Computed values

With r²SCAN on r²SCAN+rVV10 geometries, we obtain for a C atom (in C5H7O2; bonded to H and 2 C) of reacted acetylacetone (enol) (split into C5H7O2 (on Si) and H (on N)) on bare β-Si3N4(10-10) (coverage 0.76 per nm²) (remark: other products may be lower) a Bader effective charge of carbon in the ground state of 0.09 e.
Calculations on the Si_B-O_N associate in BN (space group F-43m) (charge +1, spin 1/2, about Cs symmetry, nucleus: O with 2 B at 1.51 Å and 1 Si at 1.66 Å, part of the defect, 2.09 Å from the atom with the most spin) with HSE06 (remark: this charge is never the stable one) yield a smallest-magnitude principal value of the ¹⁷O hyperfine tensor of -245 MHz, an intermediate-magnitude principal value of the ¹⁷O hyperfine tensor of -246 MHz, a ¹⁷O principal hyperfine coupling constant (largest in magnitude) of -296 MHz and a core-polarization contribution to the ¹⁷O isotropic hyperfine coupling constant of 9.05 MHz.
With HSE06 + one-dimensional multiphonon theory, we obtain for the V_As-S_As associate in GaAs (overall spin moment 1 μB when the defect charge is +1, 0 μB when it is 0) (remark: one charge is never the lowest (negative U); one vibration describes it poorly; such values missed their lab check badly, and real capture can be far faster) a direct multiphonon hole capture cross-section at 300 K, charge state 0 of 4.9e-15 cm², a direct multiphonon hole capture cross-section at 150 K, charge state 0 of 4.8e-15 cm², a direct multiphonon hole capture cross-section at 450 K, charge state 0 of 4.2e-15 cm², a C_p (300 K, direct multiphonon capture, defect charge q = 0 before capture) of 7.5e-08 cm³/s and a thermal activation energy of σ_p near 300 K, hole capture by the defect in charge state 0 of -0.01 eV.
Calculations on the gas-phase insertion MoF5 + SiF2 → Mo(SiF3)F4 with PBE0-D3(BJ)//ωB97X-D3(BJ) (remark: the same calculation in ωB97M-V missed its lab check on transition metals' reaction enthalpies) yield a ΔH_rxn at 298 K of -198.1 kJ mol⁻¹.
Calculations on a-Ni3Si (quenched from the melt, started from a ferromagnetic spin configuration) with PBEsol (remark: one sample is partly crystalline; a learned potential made the glass) yield a DOS(E_F) of 0.72 states/(eV atom) and an energy above the Pm-3m crystal of 0.143 eV/atom.
With RPBE at r²SCAN's lattice, we obtain for the O_N-Hf_Al associate in AlN (charge state -2, C1 symmetry) a shortest O–Al bond length at the defect (72-site supercell, single k-point) of 1.797 Å.
With PW6B95-D3(BJ)//ωB97X-D3(BJ), we obtain for the reaction of Ir(CH3O)2F4 with CH3OH to form Ir(CH3O)3F3 and HF in the gas phase (remark: the same calculation in ωB97M-V missed its lab check on transition metals' reaction enthalpies; strong spin-orbit coupling is left out) a ΔH_rxn at 298 K of -30.4 kJ mol⁻¹.
Calculations on an O atom (in CH3AlClO3; bonded to 2 O; accepting an H bond from O) of the adsorbed product of the step O-AlMeCl* + O3 → O-AlCl(OOOMe)* (earlier: AlMe2Cl monomer binds at O-H and loses Me as CH4) on hydroxylated α-Al2O3(0001), with 15.3 bridging OH per nm² (coverage 0.73 per nm²) with r²SCAN ΔSCF on r²SCAN+rVV10 geometries (remark: not checked against measurements; the product may have lower forms; less sure, as electrons probably drifted into a level that the hole pulls down) yield a ΔE_B(O 1s) vs. gaseous O3 (O bonded to 2 O) of -8.59 eV and a screening (final-state) part of the O 1s binding-energy shift vs. O bonded to 2 O in O3(g) of -2.52 eV.